| crystal | space group | theory | electron effective mass [m_e] |
|---|---|---|---|
| CsLuO2 | R-3m | PBEsol | 0.44 |
| ZnGa2S4 | P-3m1 | r²SCAN+rVV10 | 0.25 |